DFT results

* Ni3Sn4 (C2/m), dilute Ag solute: DFT-r2SCAN (remark: it replaces Ni; with a chemical potential of -0.42 eV for the replaced atom) heat of solution from its element 0.55 eV
* Y4MnOSe6 (P63mc), neutral O vacancy, O-rich: DFT-r2SCAN unrelaxed formation energy 6.94 eV, change of net moment 0.0 μB
* (2 0 1̄)-oriented SbTeSe surface (C2/m, #12), terminated by SbTeSe over SbTeSe: r2SCAN+rVV10 surface energy 0.22 J/m2
* SrGe₀.₅V₀.₅O₃ (Pm3̄m, #221), random solid solution: r2SCAN+U mean nearest neighbour distances (V–O) 1.93 Å, mean nearest neighbour distances (Ge–O) 1.90 Å
* (0 0 1)-oriented BaSrCuO₃ surface (C2/m, #12), terminated by Ba over O: DFT-r2SCAN (remark: The ionisation energy lies outside the usual range, so it may be wrong) tensile surface stress averaged over directions 1.2 N/m
* (1 0 0)-oriented filled β-Mn-type Mo₃Pd₂N surface, terminated by a half layer of MoN over Pd: DFT-r2SCAN outer atoms move out from slab middle (Mo) -0.29 Å, outer atoms move out from slab middle (N) -0.41 Å
* (1 0 0)-oriented C₄H₄CdN₄O₆ surface (P2₁/c, #14), terminated by a half layer of O over N, O, O, O, H, H, a half layer of O and H: r2SCAN+rVV10 outer atoms move out from slab middle (O) -0.79 Å
* Mo₅O₁₄ (P1̄, #2): r2SCAN+U energy of formation -1.92 eV/atom
* Y2ScInS6 (R3), Zr on Sc's site: r2SCAN with HSE06 band edges unpaired electrons (charge +1) 0.00, unpaired electrons (charge 0) 1
* Sm2BiO2 (I4/mmm), (103) surface, ending in O over Sm2Bi: DFT-r2SCAN surface energy 0.82 J/m2
* La0.25Y0.75AgSb2 (P4/nmm), random alloy: r2SCAN+rVV10 volume 24.8 Å³/atom
* sulvanite Cu3NbS4 (P-43m), N on S's site, in the growth that favours it most: r2SCAN with HSE06 band edges formation energy with Fermi level at valence band top (charge 0) 2.88 eV, formation energy with Fermi level at valence band top (charge -1) 3.94 eV